DFT results

LiNbO3-type zinc metatitanate [R3c], Cd$_\text{Zn}$, 1 in 8 by SevenNet-0 (machine-learned potential) -> substitution energy 0.84 eV
α-tellurium(IV) oxide, Hf$_\text{Te}$, 1 in 8 by MACE-MPA-0 (machine-learned potential) -> substitution energy -6.99 eV
Y$_{4}$As$_{3}$Te [Pmmm], I$_\text{Te}$, 1 in 4 by HSE06 (remark: doubtful) -> substitution energy 1.44 eV
In2Au2Sn [P-3m1], Li substituting for Au, 1 in 12 by r2SCAN+SOC (remark: doubtful: it includes the strain energy of another functional's geometry) -> substitution energy -0.37 eV
Fe$_{6}$CoGe [P4/mmm], Al$_\text{Co}$, 1 in 4 by r2SCAN -> substitution energy -0.15 eV
InTeS [Cmcm], Sb$_\text{Te}$, 1 in 12 by PBEsol -> substitution energy 0.28 eV
Ag$_{3}$Cu [P$\bar{6}$m2], Ni$_\text{Cu}$, 1 in 9 by r2SCAN (remark: doubtful) -> substitution energy 0.27 eV
Ba$_{3}$LaTi$_{4}$O$_{12}$ [P4/mmm], Hf$_\text{Ba}$ (site 2 of 3), 1 in 6 by r2SCAN -> substitution energy 2.69 eV
CrAl$_{5}$ [C2/c], Mn$_\text{Cr}$, 1 in 6 by MS-B86bl (remark: doubtful: it includes the strain energy of another functional's geometry) -> substitution energy -0.14 eV
Zr$_{3}$S$_{2}$Se$_{4}$, Sb$_\text{Se}$ (site 1 of 2) in a sheet, 1 in 12 by HSE06 (remark: doubtful: it includes the strain energy of another functional's geometry) -> substitution energy 2.99 eV
WTi$_{2}$VC$_{4}$ [P$\bar{1}$], Mo$_\text{W}$, 1 in 4 by r2SCAN -> substitution energy 0.01 eV
KLiZnO2 [C2/m], Fe substituting for Zn, 1 in 6 by HSE06 (remark: doubtful: it includes the strain energy of another functional's geometry) -> substitution energy 0.00 eV
BiAlF6 [R-3], Ge substituting for Bi, 1 in 4 by r2SCAN -> substitution energy 2.29 eV
MgCd$_{5}$Se$_{6}$ [R3], Te$_\text{Se}$ (site 2 of 4), 1 in 12 by PBEsol -> substitution energy 0.47 eV
In$_{3}$Se$_{4}$ [R$\bar{3}$m], Co$_\text{In}$ (3-fold site), 1 in 12 by r2SCAN (remark: doubtful: it includes the strain energy of another functional's geometry) -> substitution energy 1.01 eV
Zr5ZnSn3 [P63/mcm], Al substituting for Zn, 1 in 4 by PBEsol -> substitution energy -0.18 eV
Ga$_{2}$Al$_{2}$NP$_{3}$ [Pm], O$_\text{N}$ (next to 2 Al and 2 Ga), 1 in 4 by r2SCAN+D3(BJ) -> substitution energy -1.54 eV
InGa4AlSb6 [P2], Te substituting for Sb (next to 1 Al, 2 Ga and 1 In), 1 in 24 by r2SCAN (remark: doubtful) -> substitution energy 0.15 eV
AgZn$_{2}$AlS$_{4}$ [I$\bar{4}$2m], Cd$_\text{Zn}$, 1 in 8 by HSE06 (remark: doubtful: it includes the strain energy of another functional's geometry) -> substitution energy 0.38 eV
Ti$_{3}$Se$_{4}$ [P6$_{3}$/m], Hf$_\text{Ti}$, 1 in 12 by PET-MAD-S 1.6 (machine-learned potential) -> substitution energy -0.11 eV
CaMgAgGa [F$\bar{4}$3m], Li$_\text{Ag}$, 1 in 8 by r2SCAN+SOC (remark: doubtful: it includes the strain energy of another functional's geometry) -> substitution energy 0.00 eV
Mg2Zn3SSe4 [Imm2], Be substituting for Mg (next to 4 Se), 1 in 10 by MACE-MPA-0 (machine-learned potential) -> substitution energy 1.07 eV
phenacite-type trigermanium tetranitride, Pt$_\text{Ge}$, 1 in 12 by PET-OMAD-S (machine-learned potential) -> substitution energy 4.91 eV
LaIrAl6 [P4/mmm], Ba substituting for La, 1 in 4 by r2SCAN+SOC -> substitution energy 1.18 eV
Ag$_{2}$CdGeS$_{4}$ [Pmn2$_{1}$], Bi$_\text{Ge}$, 1 in 4 by SCAN+rVV10 (remark: doubtful: it includes the strain energy of another functional's geometry) -> substitution energy 1.81 eV
Sc$_{8}$Hf$_{2}$Zr [P$\bar{1}$], Nb$_\text{Sc}$ (next to 2 Hf, 9 Sc and 1 Zr), 1 in 24 by HSE06 -> substitution energy 0.28 eV
BaAl$_{2}$Ge$_{2}$ [I4/mmm], Si$_\text{Ge}$, 1 in 10 by AM05 (remark: doubtful: it includes the strain energy of another functional's geometry) -> substitution energy 0.21 eV
AgInSbS$_{4}$ [Imma], Br$_\text{S}$ (next to 1 Ag, 1 In and 2 Sb), 1 in 16 by LDA -> substitution energy -0.76 eV
Pb$_{3}$Sn$_{2}$S$_{4}$Se [C2], Bi$_\text{Pb}$ (site 3 of 3), 1 in 15 by HSE06 (remark: doubtful: it includes the strain energy of another functional's geometry) -> substitution energy 0.97 eV
Zn3Ga2Ge3N8 [P-4], As substituting for N (next to 1 Ga, 2 Ge and 1 Zn), 1 in 16 by r2SCAN+rVV10 (remark: doubtful: it includes the strain energy of another functional's geometry) -> substitution energy 3.06 eV
Al$_{6}$As$_{5}$Sb [Pmm2], Si$_\text{Al}$ (site 1 of 4), 1 in 12 by PBEsol+D3(BJ) (remark: doubtful: it includes the strain energy of another functional's geometry) -> substitution energy 1.50 eV
In$_{6}$Sn [R$\bar{3}$], Pb$_\text{Sn}$, 1 in 5 by HSE06 (remark: doubtful: it includes the strain energy of another functional's geometry) -> substitution energy -0.03 eV